First-principles data

formula	space group	case	observed	functional	remark	result
3C-SiC	F-43m	(110) surface, 4.7 Å film, hydrogen-capped	-	HSE06@PBE	-	electron affinity 2.1 eV
tetragonal lead zirconium titanium oxide Pb2ZrTiO6	#99	substitutional N on the O site (N_{O}) (next to 1 Zr), 1 in 24	-	r2SCAN0	-	calculated widest gap near the Fermi level 2.292 eV; calculated gap between filled and empty levels 0.000 eV; largest spin moment on one atom 0.649 μB
rhombohedral titanium tantalum carbide TiTaC2	#166	substitutional S on the C site (S_{C}), 12.5% S	-	DFT (PBE)	-	density of states within about 0.4 eV of the Fermi level 0.293 states/eV per atom
orthorhombic titanium niobium vanadium germanide Ti2NbVGe8	#21	-	-	r2SCAN meta-GGA	-	density of states within about 0.4 eV of the Fermi level 0.395 states/eV per atom; energy of mixing from TiVGe4 and TiNbGe4 in the F222 structure 0.972 meV/atom
tetragonal HfZrTiSiO8	#119	-	-	MACE-MPA-0 (machine-learned potential)	-	bulk modulus 198 GPa
monoclinic Mo4S3Se5	#6	-	-	rev-vdW-DF2	-	hole mass (harmonic mean over directions) 0.942 m_e
TaMoS2Se2	R3m	neutral Se vacancy (next to 3 Ta), 24-atom cell	-	PBE+D3(BJ)	-	density of states within about 0.4 eV of the Fermi level 0.226 states/eV per atom
orthorhombic AlB2N3(100) surface	#44	5.5 Å film	-	HSEsol	-	calculated smallest direct gap 4.242 eV
zinc-blende CdSe	F-43m	Te substituting for Se, 1 in 16	-	DFT (PBEsol)	doubtful	substitution energy 0.4 eV
orthorhombic cobalt nickel boride CoNiB2(010) surface	#38	5.8 Å film	-	DFT (PBE)	-	mean distance to the nearest neighbour 1.909 Å; distance between the film's outermost nuclei 4.261 Å; shortest distance between two atoms 1.732 Å
β-InSe	#194	two-dimensional structure, 3 layers	-	PBE+D3(BJ)	-	cleavage energy 0.3 J/m2
orthorhombic CoTe2	-	substitutional Zn on the Co site (Zn_{Co}), 1 in 8	-	DFT (PBE)	-	lattice constant a 5.383 Å; lattice constant b 6.379 Å; lattice constant c 3.957 Å; mean distance from the doped site to its 6 nearest neighbours 2.765 Å; change in volume per atom 3.024 %
tetragonal hafnium oxide HfO2	#137	-	HfO2 (monoclinic, P21/c): band gap = 5.8 eV	HSE06@PBE	-	calculated band gap 6.5 eV
cubic Hf4CN3	#221	-	-	optB86b-vdW	-	volume 12 Å³/atom
tetragonal Al-Pd compound Al2Pd3(110) surface	#139	6.5 Å film	-	r2SCAN meta-GGA	-	work function 4.8 eV
rhombohedral GaAlNAs(11-20) surface	#160	7.1 Å film	-	DFT (PBE)	-	ionization energy 4.8 eV
triclinic Sb4Se3Te3	#2	neutral Se vacancy defect (Vac_{Se}) (3-fold site), 30-atom cell, from the pure elements	-	r2SCAN+D3(BJ)	-	formation energy 1.6 eV
Mn2Co21B6	Fm-3m	neutral Co vacancy (12-fold site), 29-atom cell, from the pure elements	-	DFT (PBE)	-	formation energy 0.9 eV
CdI2-type FeBr2	P-3m1	sheet, 4 layers	-	RPBE	-	work function 5.0 eV
cubic Li-Ru-Ga compound LiRuGa2	#225	substitutional Zn on the Li site (Zn_{Li}), 1 in 8	-	DFT (PBE)	-	density of states within about 0.4 eV of the Fermi level 0.407 states/eV per atom
trigonal cadmium lead chloride CdPb2Cl6	#162	-	-	DFT-LDA	-	hole mass (harmonic mean over directions) 0.587 m_e; shear modulus (Hill average) 10.76 GPa; Young's modulus (Hill average) 30.10 GPa; elastic constant C11 68.21 GPa; elastic constant C12 46.31 GPa; elastic constant C13 46.49 GPa
hexagonal hafnium selenide HfSe(11-20) surface	#187	3.5 Å film	-	rSCAN	-	work function 4.2 eV
tetragonal Mn2SeTe	#99	two-dimensional structure, 1 layer	-	rev-vdW-DF2	-	density of states within about 0.2 eV of the Fermi level 0.602 states/eV per atom; spin polarisation near the Fermi level 45.50 %; largest spin moment on one atom 1.529 μB
ZrMoN2	P-6m2	neutral Mo vacancy, 32-atom cell, from the pure elements	-	DFT (PBEsol)	-	formation energy 0.2 eV